Computed values

Compound  Space group  Functional  Result
Gd5Sn3O  I4/mcm  r2SCAN  tin 5p occupation number per atom 3.1; occupied Sn 5p band centre relative to EF -2.00 eV; oxygen 2p occupation number per atom 4.8; occupied O 2p band centre relative to EF -5.56 eV
orthorhombic RhFe5  #65  r2SCAN  iron 3d occupation number per atom 6.7; occupied Fe 3d band centre relative to EF -2.50 eV; rhodium 4d occupation number per atom 8.4; occupied Rh 4d band centre relative to EF -3.11 eV
hexagonal In5Sb  #189  r2SCAN  indium 5s occupation number per atom 1.4; occupied In 5s band centre relative to EF -4.40 eV; indium 5p occupation number per atom 1.6; occupied In 5p band centre relative to EF -3.75 eV; antimony 5s occupation number per atom 1.7; occupied Sb 5s band centre relative to EF -8.75 eV
monoclinic FeSeBr7  #7  r2SCAN+U+rVV10  iron 3d occupation number per atom 5.9; normalized first moment of the occupied Fe 3d projected density of states about the VBM -5.25 eV; selenium 4p occupation number per atom 3.3; bromine 4p occupation number per atom 5.3; normalized first moment of the occupied Br 4p projected density of states about the VBM -1.42 eV
lizardite (Mg3Si2O9H4)  #157  r2SCAN+rVV10  hydrogen 1s occupation number per atom 0.3; normalized first moment of the occupied H 1s projected density of states about the VBM -5.19 eV; silicon 3p occupation number per atom 0.9; normalized first moment of the occupied Si 3p projected density of states about the VBM -5.20 eV; oxygen 2p occupation number per atom 5.3; normalized first moment of the occupied O 2p projected density of states about the VBM -2.79 eV
Ac2ZrP2N6  R-3m  r2SCAN  actinium 6d occupation number per atom 1.2; normalized first moment of the occupied Ac 6d projected density of states about the VBM -3.15 eV; actinium 5f occupation number per atom 0.4; normalized first moment of the occupied Ac 5f projected density of states about the VBM -2.82 eV; zirconium 4d occupation number per atom 2.0; normalized first moment of the occupied Zr 4d projected density of states about the VBM -4.30 eV
tetragonal Pt4PdY2Si3  #115  r2SCAN  silicon 3p occupation number per atom 2.9; occupied Si 3p band centre relative to EF -4.28 eV
CaY3In2  Pmma  r2SCAN  yttrium 4d occupation number per atom 2.0; occupied Y 4d band centre relative to EF -1.44 eV; indium 5s occupation number per atom 1.2; occupied In 5s band centre relative to EF -5.64 eV; indium 5p occupation number per atom 2.8; occupied In 5p band centre relative to EF -1.58 eV
orthorhombic GaNaOSe  #26  r2SCAN  selenium 4p occupation number per atom 4.7; normalized first moment of the occupied Se 4p projected density of states about the VBM -1.28 eV
orthorhombic Y4SnCBi  #63  r2SCAN  yttrium 4d occupation number per atom 1.9; tin 5s occupation number per atom 1.4; occupied Sn 5s band centre relative to EF -7.68 eV; tin 5p occupation number per atom 3.3; occupied Sn 5p band centre relative to EF -2.18 eV; carbon 2p occupation number per atom 3.3
monoclinic C10H10CdCl4N2  #15  r2SCAN+rVV10  carbon 2p occupation number per atom 2.7; normalized first moment of the occupied C 2p projected density of states about the VBM -5.24 eV; chlorine 3p occupation number per atom 5.7; normalized first moment of the occupied Cl 3p projected density of states about the VBM -0.85 eV
rhombohedral Al2TlCsCl8  #148  r2SCAN+rVV10  chlorine 3p occupation number per atom 5.5; normalized first moment of the occupied Cl 3p projected density of states about the VBM -1.59 eV
orthorhombic Ag2KCl3  #63  r2SCAN+rVV10  potassium 3p occupation number per atom 6.0; normalized first moment of the occupied K 3p projected density of states about the VBM -12.70 eV; silver 4d occupation number per atom 9.9; normalized first moment of the occupied Ag 4d projected density of states about the VBM -1.97 eV; chlorine 3p occupation number per atom 5.7; normalized first moment of the occupied Cl 3p projected density of states about the VBM -2.83 eV
rhombohedral Cd2BaLi2Ge2  #166  r2SCAN  germanium 4p occupation number per atom 4.1; occupied Ge 4p band centre relative to EF -1.81 eV
Sc5Mg2Ir2In  P4/mbm  r2SCAN  indium 5p occupation number per atom 2.8; occupied In 5p band centre relative to EF -1.95 eV
K8Sb2Po  Immm  r2SCAN+rVV10  potassium 3p occupation number per atom 6.0; normalized first moment of the occupied K 3p projected density of states about the VBM -14.91 eV; antimony 5s occupation number per atom 1.8; normalized first moment of the occupied Sb 5s projected density of states about the VBM -7.26 eV; antimony 5p occupation number per atom 4.8; normalized first moment of the occupied Sb 5p projected density of states about the VBM -0.37 eV
monoclinic Rb4H2ClF  #10  r2SCAN+rVV10  fluorine 2p occupation number per atom 5.8; normalized first moment of the occupied F 2p projected density of states about the VBM -3.03 eV
triclinic TiCl3  #2  r2SCAN+U+rVV10  titanium 3d occupation number per atom 2.4; normalized first moment of the occupied Ti 3d projected density of states about the VBM -2.57 eV; chlorine 3p occupation number per atom 5.4; normalized first moment of the occupied Cl 3p projected density of states about the VBM -3.26 eV
tetragonal In2Pd4Ba  #140  r2SCAN  indium 5p occupation number per atom 2.1; occupied In 5p band centre relative to EF -2.90 eV
orthorhombic PtMgCuO4  #74  r2SCAN+U  copper 3d occupation number per atom 9.2; normalized first moment of the occupied Cu 3d projected density of states about the VBM -3.53 eV; platinum 5d occupation number per atom 7.6; normalized first moment of the occupied Pt 5d projected density of states about the VBM -3.83 eV; oxygen 2p occupation number per atom 5.1; normalized first moment of the occupied O 2p projected density of states about the VBM -3.82 eV
C15b-type InCu4Yb  -  r2SCAN  ytterbium 5d occupation number per atom 2.4; occupied Yb 5d band centre relative to EF -3.55 eV; ytterbium 4f occupation number per atom 13.7; occupied Yb 4f band centre relative to EF -0.36 eV; copper 3d occupation number per atom 9.7; occupied Cu 3d band centre relative to EF -3.10 eV
rhombohedral CdBa2TeO6  #148  r2SCAN  barium 5p occupation number per atom 5.9; normalized first moment of the occupied Ba 5p projected density of states about the VBM -10.43 eV; cadmium 4d occupation number per atom 9.9; normalized first moment of the occupied Cd 4d projected density of states about the VBM -6.38 eV; tellurium 5s occupation number per atom 0.7; normalized first moment of the occupied Te 5s projected density of states about the VBM -9.01 eV
monoclinic RhCoFe4  #12  r2SCAN  iron 3d occupation number per atom 6.6; occupied Fe 3d band centre relative to EF -3.11 eV; cobalt 3d occupation number per atom 7.8; occupied Co 3d band centre relative to EF -2.79 eV; rhodium 4d occupation number per atom 8.4; occupied Rh 4d band centre relative to EF -3.30 eV
Y(SeO3)F  P-1  r2SCAN  yttrium 4d occupation number per atom 1.1; normalized first moment of the occupied Y 4d projected density of states about the VBM -3.50 eV; selenium 4p occupation number per atom 2.1; normalized first moment of the occupied Se 4p projected density of states about the VBM -4.69 eV; oxygen 2p occupation number per atom 4.9; normalized first moment of the occupied O 2p projected density of states about the VBM -2.51 eV
RbSc5S8  C2/m  r2SCAN  rubidium 4p occupation number per atom 6.0; normalized first moment of the occupied Rb 4p projected density of states about the VBM -10.47 eV; scandium 3d occupation number per atom 1.6; sulfur 3p occupation number per atom 4.8; normalized first moment of the occupied S 3p projected density of states about the VBM -2.00 eV
HfPd5In4  P4/mmm  r2SCAN  indium 5p occupation number per atom 2.1; occupied In 5p band centre relative to EF -3.75 eV
trigonal Ga6Zr10C  #162  r2SCAN  carbon 2p occupation number per atom 3.3; occupied C 2p band centre relative to EF -3.06 eV
LiSr2InBr6  R3  r2SCAN+rVV10  indium 5s occupation number per atom 1.9; normalized first moment of the occupied In 5s projected density of states about the VBM -2.26 eV; indium 5p occupation number per atom 0.9; bromine 4p occupation number per atom 5.7; normalized first moment of the occupied Br 4p projected density of states about the VBM -2.34 eV
SrPdSn2Ge  I4mm  r2SCAN  palladium 4d occupation number per atom 9.4; occupied Pd 4d band centre relative to EF -3.69 eV; tin 5s occupation number per atom 1.5; occupied Sn 5s band centre relative to EF -7.17 eV; tin 5p occupation number per atom 2.7; occupied Sn 5p band centre relative to EF -3.25 eV
monoclinic InPd8Sb2  #12  r2SCAN  palladium 4d occupation number per atom 9.4; occupied Pd 4d band centre relative to EF -2.81 eV; indium 5s occupation number per atom 1.1; occupied In 5s band centre relative to EF -6.26 eV; indium 5p occupation number per atom 2.0; occupied In 5p band centre relative to EF -3.38 eV
GdMnO3  Pnma  r2SCAN+U  gadolinium 5d occupation number per atom 1.2; normalized first moment of the occupied Gd 5d projected density of states about the VBM -4.24 eV; gadolinium 4f occupation number per atom 7.1; normalized first moment of the occupied Gd 4f projected density of states about the VBM -3.85 eV; manganese 3d occupation number per atom 4.9; normalized first moment of the occupied Mn 3d projected density of states about the VBM -4.19 eV
hexagonal TiZrSbAs  #186  r2SCAN  antimony 5p occupation number per atom 3.7; occupied Sb 5p band centre relative to EF -3.02 eV; arsenic 4s occupation number per atom 1.5; occupied As 4s band centre relative to EF -11.93 eV; arsenic 4p occupation number per atom 3.8; occupied As 4p band centre relative to EF -3.97 eV